Ge(111)-2×2 with adatoms, otherwise clean, reaction F* + H* → HF(g) (recombinative desorption) at an adatom and the nearest rest atom (Ge-F and Ge-H), in-plane supercell area 1.66 nm² | r²SCAN+rVV10 | zero-point vibrational energy correction to the barrier height: -0.09 eV | difference in zero-point energy between the separated products and the reactant state (products minus reactant): -0.01 eV
otherwise H-covered Ge(001)-2×1, reaction B2H6(g) → BH3* + BH3(g) (dissociative adsorption; one BH3 stays on the Ga atom) at the two atoms of one dimer (bare Ge and bare Ga), 2.56 nm² cell | r²SCAN+rVV10 (remark: the saddle covers only part of the step) | ZPE shift of the forward reaction barrier, from the adsorbed state: -0.09 eV | zero-point vibrational contribution to the energy of the activated complex, relative to the separated reactants: -0.06 eV
otherwise adsorbate-free GaN(10-10) slab with an applied in-plane strain of −1.5%, reaction NH3(g) + CH3* → NH2* + CH4(g) (exchange with a surface group; the molecule's H atom bonds to the surface group's C atom, and the rest of the molecule stays on the surface) at a surface Ga atom, adjacent N-H group, surface supercell of 1.28 nm² | r²SCAN+rVV10 (remark: the saddle covers only a later part of the step) | ZPE shift of the forward reaction barrier, from the adsorbed state: -0.15 eV | zero-point vibrational contribution to the energy of the activated complex, relative to the separated reactants: -0.02 eV
fluorinated anatase TiO2(101) with terminal F at 5.2 per nm² and bridging F at 5.2 per nm², etch step *TiF2 + HF(g) → *TiF2-F + H (on 1 O) (HF splitting its H-F bond), A_cell = 1.16 nm² | r²SCAN+rVV10 | zero-point energy term ΔZPE in the reaction barrier from the adsorbed state: -0.04 eV | zero-point energy difference, transition state minus isolated reactants: 0.02 eV | ΔE_ZPE of adsorption into the pre-reaction state: 0.06 eV | ΔZPE of reaction, from isolated reactants to product: 0.13 eV
chlorinated α-Al2O3(0001) surface with 5.1 terminal Cl/nm² and 5.1 bridging OH/nm², etch step *AlCl + HF(g) → *AlCl-F + H (on 1 O) (HF splitting its H-F bond), A_cell = 1.37 nm² | r²SCAN+rVV10 (remark: the saddle may be that of another motion) | zero-point energy term ΔZPE in the reaction barrier from the adsorbed state: -0.01 eV | zero-point energy difference, transition state minus isolated reactants: 0.05 eV
bare Ir(111), reaction CoCp2 → Co(C5H5)* + C5H5* (dissociative adsorption), 1.02 nm² cell | r²SCAN+rVV10 (remark: the saddle covers only a later part of the step; the saddle may be that of another motion) | ZPE shift of the forward reaction barrier, from the adsorbed state: -0.16 eV | zero-point vibrational contribution to the energy of the activated complex, relative to the separated reactants: -0.11 eV
Si3N4(0001) (β phase) covered by NH2 at 6.0 per nm² and NH at 6.0 per nm², etch step (*N)2SiF2 + HF(g) + HF(g) → (*N)SiF3 + *NH + HF(g) (HF breaking the Si-N back bond, with a second HF as the proton's relay; once the site has reacted with 1 HF; the site also has a dative bond to *NH2), 1.50 nm² slab cell | r²SCAN+rVV10 (remark: the saddle covers only a later part of the step) | difference in zero-point energy between the transition state and the adsorbed state (TS minus adsorbed): 0.00 eV | zero-point contribution to the energy of the transition state above the separated reactants: 0.17 eV
(2×1) dimer reconstruction of silicon (100) bearing one chemisorbed hydrogen atom on each dimer atom, reaction Si-H* + SiH3(NMe2) → Si-SiH3* + HNMe2 (ligand exchange on a hydrogen-ended surface), A_cell = 1.18 nm² | r²SCAN+rVV10 | vibrational zero-point contribution to the energy barrier from the adsorbed state: 0.11 eV | zero-point correction to ETS − E(separated reactants): 0.13 eV | change in zero-point energy upon adsorption, before any reaction: 0.02 eV | ΔE_ZPE of reaction, separated products minus separated reactants: 0.07 eV
otherwise uncovered GaP(110), reaction SiH3* → SiH2* + H* (decomposition of an adsorbed fragment; the group's H moves to a surface Ga atom that is two bonds from its site, and its Si atom bonds to a surface P atom that is three or more bonds from its site) at two bonded surface atoms (Ga-SiH3 and P-H), A_cell = 1.25 nm² | r²SCAN+rVV10 | zero-point-energy contribution to the activation barrier: -0.05 eV | zero-point correction to the reaction energy: 0.00 eV